Simulation summary

According to r2SCAN+rVV10 with HSE06 band edges, substitutional Mg on the In site in rhombohedral ZnInAsTe (#160) has a (0/1-) thermodynamic transition level above the valence band edge of 0.04 eV and a (0/1-) thermodynamic transition level below the conduction band edge of 0.98 eV. According to r²SCAN, the (001) surface of Ti8GaC4 (I4/m) (ending in Ti8GaC4 over Ti8GaC4) has a vacuum work function of 3.26 eV. At the r2SCAN+rVV10 with HSE06 band edges level, Ga vacancy in CdGa4Sb4Se (R3m) (site 3a at 0 0 0.4, in the growth that favours it most) (remark: further charges may be stable) shows an E_f(q = -2, E_F = E_VBM) of 1.94 eV and an E_f(q = -3, E_F = E_VBM) of 2.71 eV. At the r2SCAN with HSE06 band edges level, Sb on S's site in alpha-AgSbS2 (C2/c) (site 8f at 0.11 0.31 0.41, in the growth that favours it most) shows an E_form (E_F at midgap) of 1.09 eV. According to r2SCAN with HSE06 band edges, a S self-interstitial in antifluorite sodium sulphide (#225) (defect formation energy minimized over growth conditions) (remark: further charges may be stable) has an E_f(q = +3, E_F = E_VBM) of 1.05 eV, an E_f(q = +2, E_F = E_VBM) of 0.44 eV, an E_f(q = +1, E_F = E_VBM) of 0.56 eV, an E_f(q = 0, E_F = E_VBM) of 1.04 eV, an E_f(q = -1, E_F = E_VBM) of 3.88 eV and an E_f(q = -2, E_F = E_VBM) of 6.59 eV. At the r2SCAN+U level, the (11-1) surface of monoclinic Ni3Mo2O8(TeO3) (#12) (O termination above O and O) shows a specific surface energy of 0.56 J/m^2. At the r2SCAN+U level, the (001) tetragonal magnesium manganite surface (#141) (half a plane of Mg termination above Mn2O4) shows a mean surface excess energy per unit area of 0.85 J/m^2, an E_SS − E_V (filled surface states) of 0.29 eV and a mean tensile surface stress averaged over in-plane directions of 1.3 N/m. According to r2SCAN with HSE06 band edges, substitutional Si on the As site in monoclinic AgSnO(AsO4) (#15) (remark: further charges may be stable) has a zero-phonon transition energy for electron capture by the q = 0 defect of 1.16 eV, a Franck–Condon shift for electron capture at charge 0 of 0.83 eV, a mean phonon energy of the q → q − 1 electron-capture transition with q = 0 of 55 meV, a S (Huang–Rhys, lower bound) for e⁻ capture at q = 0 of 15.0 and a classical ΔE_b for nonradiative electron capture at charge 0 of 0.03 eV. According to r2SCAN+rVV10, the (010) surface of C10H8CdClN3O2 (P-1) (ending in Cl over 2 H, from the bulk band edges) has a conduction band minimum below the vacuum level of 3.66 eV. According to r2SCAN with HSE06 band edges, substitutional F on the O site in monoclinic BaBi2B4O10 (#14) (Wyckoff 4e, fractional coordinates (0.44, 0.12, 0.41), defect formation energy minimized over allowed chemical potentials) has an E_form (E_F at midgap) of 0.46 eV. According to r2SCAN with HSE06 band edges, the Ti interstitial in cubic cadmium sulphide (#216) (defect formation energy minimized over growth conditions) (remark: further charges may be stable) has an E_form (E_F at midgap) of 1.45 eV. At the r2SCAN+rVV10 level, the (110) cesium silver antimony chloride double perovskite surface (#225) (half a plane of Cl termination above Cs2AgSbCl2, from the bulk band edges) shows an E_vac − E_VBM of 5.34 eV. According to r²SCAN, the (001) monoclinic yttrium metaphosphate surface (#11) (YO termination above O and P, from the bulk band edges) has an E_vac − E_VBM of 6.96 eV. According to PBE0, substitutional S on the O site paired with substitutional Zn on the Ga site in beta-gallium(III) oxide (#12) (remark: S_O–Zn_Ga(+5) can rearrange into a lower defect; S_O–Zn_Ga(+5) has rearranged away from the named sites; S_O–Zn_Ga(+5) may not be converged; the host may rearrange around S_O–Zn_Ga(+5); S_O(+4) may not be converged; the host may rearrange around S_O(+4)) has an E_b (S_O^4+ + Zn_Ga^1+ → (S_O–Zn_Ga)^5+, energy released on pairing) of 3.43 eV. At the r2SCAN with HSE06 band edges level, substitutional Mg on the Er site in orthorhombic Er2HfS5 (#62) (remark: further charges may be stable; 4f levels left out) shows a (0/1-) thermodynamic transition level above the valence band edge of 0.07 eV and a (0/1-) thermodynamic transition level below the conduction band edge of 2.00 eV. According to r²SCAN, the (110) monoclinic Ag2P2O7 surface (#12) (2 O termination above Ag) has a vertical relaxation of surface oxygen (negative towards the centre of the slab) of 0.03 Å. According to r2SCAN+rVV10, the (101) surface of Sc4SbTe4 (C2/m) (ending in Sc4SbTe4 over Sc4SbTe4) has a specific surface energy of 0.57 J/m^2. At the r2SCAN with HSE06 band edges level, the F vacancy in tetragonal AgBiF4 (#123) shows a zero-phonon transition energy for hole capture by the q = -1 defect of 2.59 eV, an E_rel (h⁺ capture at q = -1) of 1.23 eV, a mean phonon energy E_ph for capture of a hole by the -1 charge state of 30 meV, a lower limit on the Huang–Rhys factor for hole capture by a center of charge -1 of 40.9, a classical hole capture barrier from the configuration coordinate diagram (initial charge -1) of 0.37 eV and a free-to-bound emission peak (radiative hole capture, initial q = -1) of 1.36 eV. According to r²SCAN, the (0001) surface of Sc8Se (P-62m) (ending in 5 Sc over Sc3Se and, on the other side, ending in Sc3Se over 5 Sc) has a mean surface excess energy per unit area of 1.47 J/m^2 and a mean tensile surface stress averaged over in-plane directions of 1.4 N/m. According to r2SCAN+rVV10 with HSE06 band edges, the As vacancy in monoclinic BaAsSe3 (#14) (remark: further charges may be stable) has a luminescence band width at 300 K for capture of a hole by the defect with charge -1 of 0.39 eV. According to r2SCAN with HSE06 band edges, the Sr vacancy in orthorhombic strontium stannate (#74) (remark: The perfect crystal gains by a distortion that a defect or a carrier set off in another calculation, so it is probably unstable at 0 K, and these numbers are for the undistorted form) has a no. of unpaired e⁻ (charge -1) of 1 and a no. of unpaired e⁻ (charge -2) of 0.00. At the r2SCAN+rVV10 with HSE06 band edges level, substitutional N on the Se site in orthorhombic WMoSe4 (#35) (Wyckoff 4e, fractional coordinates (0, 0.38, 0.83), defect formation energy minimized over allowed chemical potentials) shows an E_form (E_F at midgap) of 1.09 eV. According to r²SCAN, the (100) orthorhombic La3B2N4 surface (#71) (La3B2N4 termination above La3B2N4) has a vacuum work function of 3.01 eV. According to r²SCAN, a random alloy of In2Si0.7Ge1.3O7 (C2/m) has an enthalpy of mixing of 3.2 meV atom⁻¹, a mixing enthalpy interaction parameter of 0.077 eV per shared site, a density ρ of 5.46 g/cm³ and a (V − V_Vegard)/V_Vegard of -0.2 %. According to HSE06, Li on Cd's site in MgCdO2 (R-3m) has a (1+/1-) thermodynamic transition level above the valence band edge of 0.48 eV and a (1+/1-) thermodynamic transition level below the conduction band edge of 2.45 eV. According to HSE06, the (100) cubic In3AlAs4 surface (#215) (half a plane of In termination above 2 As, from the bulk band edges) has a conduction band minimum below the vacuum level of 3.96 eV. According to r²SCAN, the (111) surface of AlMo4S8 (F-43m) (ending in Al over S, from the bulk band edges) has a conduction band minimum below the vacuum level of 5.68 eV. At the r²SCAN level, a random alloy of Ca0.25Ce0.75Rh2 (Fd-3m) shows a ΔE_f of -0.69 eV per atom. According to r²SCAN, the (100) cubic HfSb surface (#198) (HfSb termination above HfSb) has a specific surface energy of 1.10 J/m^2. According to r2SCAN with HSE06 band edges, interstitial H in CuAu-ordered Ga2AsP (P-4m2) has a (1+/1-) thermodynamic transition level above the valence band edge of 1.04 eV and a (1+/1-) thermodynamic transition level below the conduction band edge of 0.86 eV. At the r2SCAN with HSE06 band edges level, substitutional F on the O site in orthorhombic GaAlO3 (#33) (under growth conditions most conducive to the defect, on the 4a site at (0.15, 0.83, 0.82)) shows an E_form (E_F at midgap) of -0.60 eV. At the r2SCAN with HSE06 band edges level, the Cd vacancy in rhombohedral cadmium cyanamide (#166) (chemical potential limit: equilibrium with host decomposition phases) (remark: further charges may be stable) shows an E_f(q = +2, E_F = E_VBM) of 4.52 eV, an E_f(q = +1, E_F = E_VBM) of 5.13 eV, an E_f(q = 0, E_F = E_VBM) of 4.18 eV and an E_f(q = -2, E_F = E_VBM) of 5.32 eV.